{"formula": "methylated amorphous SiO2 (a model of SiOCH), with 2.8 Si-CH3 and 1.4 OH per nm²", "case": "dimethylbis(methylcyclopentadienyl)hafnium adsorbed, 1.45 nm² cell, gas at 10 Pa", "xc": "transition-state theory on HSE06-D3(BJ)//r2SCAN+rVV10", "remark": "not checked against measurements; one patch of a glass that a learned potential made; the slab may have a lower form", "log10 of the equilibrium site occupancy (fraction of sites) by the intact molecule at 250 °C, neglecting reactions": -5.6}